## amorphous indium gallium oxide with an atomic In:Ga ratio of 1:2, O atom (bonded to 1 In and 3 Ga; to 3 Ga without the defect; 3.11 Å from the defect) at interstitial H (charge -1; as a hydroxyl; nearest metals Ga at 2.5 Å, Ga at 2.5 Å, Ga at 2.5 Å, Ga at 2.6 Å and In at 2.8 Å)
r²SCAN results
remark: such values missed their lab check; a learned potential made the glass; metals trap two of the electrons, and in HSE06 such forms are almost never as stable as charge +1; includes a lasting rearrangement of the glass
¹⁷O quadrupolar coupling constant C_Q: -2.47 MHz
asymmetry parameter η of the electric field gradient tensor: 0.88

## amorphous In-Ga oxide (In:Ga = 1:5), O atom (bonded to 1 In and 2 Ga; 3.20 Å from the defect) at interstitial H (charge +1; as a hydroxyl; nearest metals Ga at 2.4 Å, Ga at 2.5 Å, Ga at 2.6 Å, In at 2.8 Å and Ga at 2.8 Å)
HSE06 on r2SCAN geometries results
remark: such values missed their lab check; a learned potential made the glass
¹⁷O quadrupolar coupling constant C_Q: 5.41 MHz

## amorphous gallium zinc oxide with an atomic Ga:Zn ratio of 1:1, O atom (bonded to 2 Ga and 1 Zn; 3.90 Å from the defect) at an O vacancy holding one H (charge +1; as H on metal; the missing O was bonded to 2 Ga and 1 Zn; nearest metals Zn at 1.9 Å, Ga at 2.0 Å, Ga at 3.1 Å, Zn at 3.3 Å and Zn at 3.5 Å)
HSE06 on r2SCAN geometries results
remark: such values missed their lab check; a learned potential made the glass
¹⁷O quadrupolar coupling constant C_Q: 5.16 MHz

## amorphous In-Ga-Zn oxide (In:Ga:Zn = 3:2:1), O atom (bonded to 3 In; 3.77 Å from the defect) at an O vacancy holding two H (charge 0; as two H on metals; the missing O was bonded to 3 In and 1 Ga; nearest metals In at 2.1 Å, Ga at 2.2 Å, In at 2.4 Å, In at 2.4 Å and Ga at 3.7 Å)
r²SCAN results
remark: such values missed their lab check; a learned potential made the glass
¹⁷O quadrupolar coupling constant C_Q: 2.43 MHz
asymmetry parameter η of the electric field gradient tensor: 0.45

## amorphous In-Zn oxide (In:Zn = 5:1), O atom (bonded to 4 In at 2.07 to 2.55 Å), defect-free, quenched sample 3
HSE06 on r2SCAN geometries results
remark: such values missed their lab check; a learned potential made the glass
¹⁷O quadrupolar coupling constant C_Q: 3.75 MHz